{"formula": "α-Cd3P2", "sg": "P42/nmc", "case": "(101) surface", "xc": "r2SCAN", "remark": "on (101), C next to Cd, H to P", "final-state energy for CH4 dissociation onto adjacent sites (r2SCAN) [eV]": 0.61}
{"formula": "MgZnGe(210) surface", "sg": "Pnma", "xc": "r2SCAN", "remark": "on (210), C next to Mg, H to Ge", "final-state energy for CH4 dissociation onto adjacent sites (r2SCAN) [eV]": 1.25}